Task: estimate the DFT-r2SCAN result for Ca₃Pd₃Cu (Cmcm, #63).
Answer: plasma frequency 3.71 eV, rms Fermi velocity 5.38 ×10⁵ m/s, resistivity times mean free path 20.1 ×10⁻¹⁶ Ω m², lowest plasma frequency 3.62 eV, highest plasma frequency 3.77 eV and resistivity times mean free path along best axis 19.1 ×10⁻¹⁶ Ω m²

Task: estimate the DFT-r2SCAN result for HfCu₅Au₆ (Immm, #71).
Answer: plasma frequency 5.12 eV, rms Fermi velocity 7.22 ×10⁵ m/s, resistivity times mean free path 14.2 ×10⁻¹⁶ Ω m², lowest plasma frequency 3.66 eV, highest plasma frequency 5.90 eV and resistivity times mean free path along best axis 11.4 ×10⁻¹⁶ Ω m²

Task: estimate the DFT-r2SCAN result for Pd3PtAu2 (P4/mmm).
Answer: plasma frequency 5.81 eV, rms Fermi velocity 5.51 ×10⁵ m/s, resistivity times mean free path 9.72 ×10⁻¹⁶ Ω m², lowest plasma frequency 5.24 eV, highest plasma frequency 6.07 eV and resistivity times mean free path along best axis 8.45 ×10⁻¹⁶ Ω m²

Q: What does DFT-r2SCAN give for Zr6InGa (P4/mmm)?
A: The plasma frequency is 3.37 eV, the rms Fermi velocity is 3.74 ×10⁵ m/s, the resistivity times mean free path is 16.8 ×10⁻¹⁶ Ω m², the lowest plasma frequency is 3.27 eV, the highest plasma frequency is 3.41 eV and the resistivity times mean free path along best axis is 16.4 ×10⁻¹⁶ Ω m².